First-principles data

When Mg2 Pd1 Sr1 [Cmcm] is calculated with r²SCAN, for the best-conducting or the mean polarisation, the lowest plasmon resonance energy (max-conductivity or avg. polarization) is 8.95 eV.
We ran r²SCAN+rVV10, for the best-conducting or the mean polarisation on KMg2InP [P4/nmm] and found that its lowest plasmon resonance energy (max-conductivity or avg. polarization) is 11.81 eV.
When C16 Cd1 Cs4 [P-3m1] is calculated with r²SCAN, for the best-conducting or the mean polarisation, the lowest plasmon resonance energy (max-conductivity or avg. polarization) is 2.09 eV.
We ran r²SCAN+rVV10, for the best-conducting or the mean polarisation on YTe3 [Cmcm] and found that its lowest plasmon resonance energy (max-conductivity or avg. polarization) is 16.62 eV.
We ran PBEsol, for the best-conducting or the mean polarisation on LiIrSn2 [Fm-3m] (wavelength: 633, thickness: 10) and found that its lowest plasmon resonance energy (max-conductivity or avg. polarization) is 15.90 eV.
When Hg2 Mg1 Sr1 [Fm-3m] (wavelength: 633, thickness: 10) is calculated with PBEsol, for the best-conducting or the mean polarisation, the lowest plasmon resonance energy (max-conductivity or avg. polarization) is 6.87 eV.
When As2 Ni1 Po4 Th2 [Amm2] is calculated with r²SCAN+rVV10, for the best-conducting or the mean polarisation, the lowest plasmon resonance energy (max-conductivity or avg. polarization) is 15.46 eV.
When C2 Si2 Y3 [Cmmm] is calculated with r²SCAN, for the best-conducting or the mean polarisation, the lowest plasmon resonance energy (max-conductivity or avg. polarization) is 14.11 eV.
When Ir2 Si2 Sr1 [I4/mmm] (wavelength: 800, thickness: 10) is calculated with PBE, for the best-conducting or the mean polarisation, the lowest plasmon resonance energy (max-conductivity or avg. polarization) is 15.55 eV.
We ran r²SCAN+rVV10, for the best-conducting or the mean polarisation on Hg1 I1 Li1 [Cmcm] and found that its lowest plasmon resonance energy (max-conductivity or avg. polarization) is 1.02 eV.
We ran r²SCAN, for the best-conducting or the mean polarisation on In1 Mg1 Pd2 [Fm-3m] and found that its lowest plasmon resonance energy (max-conductivity or avg. polarization) is 12.30 eV.
When Ge2 Pd2 Y1 [I4/mmm] is calculated with r²SCAN, for the best-conducting or the mean polarisation (remark: above a zero of ε1 at 2.99 eV that is too damped to count), the lowest plasmon resonance energy (max-conductivity or avg. polarization) is 14.74 eV.